DFT results

compound, symmetry, system, method, remark, result, expt.
LiVSe2, R3m, -, mBJ, -, effective mass of electrons 1.00 m₀, -
tetragonal TaCo₄Ge₆, No. 121, -, r2SCAN, -, theoretical density 8.913 g/cm3; avg. NN distance rNN 2.325 Å; lattice constant a 6.116 Å; c 8.491 Å; mean distance between the tantalum site and the 16 closest atoms 3.017 Å, -
WMo3Se8, P-6m2, -3% biaxial strain in the (0001) plane, r²SCAN+D3(BJ), -, calculated smallest direct gap 1.718 eV, -
monoclinic Al₃S₄, No. 12, -, LDA, -, DOS within ~0.2 eV of EF 0.182 states/eV per atom, -
monoclinic PuGe₂, No. 15, +0.75% uniaxial strain along [001], PBEsol, "doubtful: the cells may differ in a second way, such as a distortion that only some of them made, so their differences needn't come from the stated change", average Poisson strain -0.352 %, -
K4ZnAsP, R3m, -, PET-OMat-S (machine-learned potential), -, V/N 36.2 Å3/atom, -
tetragonal Tl₂MnF₄, No. 139, -, LDA+U, -, hole effective mass mh* harmonically averaged over directions 1.111 m₀; maximum atom-resolved spin moment 4.659 Bohr magnetons, -
Mg2Fe3Ga, R-3m, -, PBEsol, -, incompressibility 109 GPa, -
trigonal Zr₃NbIn₂C₂, No. 156, -, r2SCAN, -, incompressibility 133 GPa, -
rhombohedral CdGa₄Sb₄Se, No. 160, -, PET-MAD-S 1.6 (machine-learned potential), -, incompressibility 48 GPa, -
tetragonal CdPb₄SSe₄, No. 87, -, PET-MAD-S 1.6 (machine-learned potential), -, elastic stiffness coefficient c44 14.31 GPa; ν (Hill average) 0.304; longitudinal sound velocity vl (polycrystalline) 3.194 km s⁻¹; polycrystalline shear wave velocity 1.696 km s⁻¹; θD^el 186.4 K, -
AuCu3-type PuAl₃, -, -, r2SCAN, not the ground state, total magnetic moment per atom 1.36 μ_B/atom, -
triclinic C₉H₈ClNO₃, No. 2, at 6 GPa, evGW0@r²SCAN, -, calculated band gap 4.94 eV, -
orthorhombic HfO₂, No. 61, -, AM05, doubtful: it includes the strain energy of another functional's geometry, enthalpy of formation -3.43 eV atom⁻¹, HfO2 (phase not stated): formation enthalpy = -1140 kJ/mol (298 K)
tetragonal V₅Se₂, No. 139, +1.5% shear strain between [100] and [001], r²SCAN+D3(BJ), -, avg. NN distance rNN 2.535 Å; distance from selenium to the closest atom in its first coordination shell 2.494 Å; largest Se–ligand distance in the first coordination shell 2.628 Å, -
tetragonal CdNi₂Al, No. 123, -, HSE06, without LO-TO splitting, highest-frequency Γ mode without LO–TO splitting 317 cm^-1, -
ZnAl2GeO6, P-3m1, on the lattice of ZnGa2GeO6, SevenNet-l3i5+D3(BJ) (machine-learned potential), -, incompressibility 66 GPa, -
tetragonal FePtPdNi, No. 119, -, SevenNet-l3i5 (machine-learned potential), -, minimum optical phonon frequency ω_min at the Γ point (imaginary modes negative) 83.74 cm^-1, -
Cs5CoSeO2, P4/mmm, -, MS-PBEl, -, calculated band gap 0.66 eV, -
Cs3SO4H, P-43m, on the lattice of Cs3SO4F, HSE06, -, calculated smallest direct gap 4.085 eV; shear modulus (VRH average) 11.46 GPa; Hill Young's modulus EH 28.99 GPa; elastic stiffness coefficient c11 36.80 GPa; elastic stiffness coefficient c12 12.45 GPa; elastic stiffness coefficient c44 11.00 GPa, -
rhombohedral Li₃AuF₆, No. 146, -, PBEsol, -, V/N 10.7 Å3/atom, -
Mn3S2Se, P63mc, -, PET-OMat-S (machine-learned potential), -, enthalpy of formation -0.47 eV atom⁻¹, -
LaGa, Pm-3m, -, HSE06, -, V/N 26.9 Å3/atom, -
CsYHgSe3, Cmcm, "+1.5% uniaxial strain along [010], other dimensions held", vdW-DF-C09, -, calculated smallest direct gap 1.479 eV, "unstrained CsYHgSe3 (orthorhombic, Cmcm): band gap = 2.54 eV (single crystal, (001) face, measured on (001) crystal face)"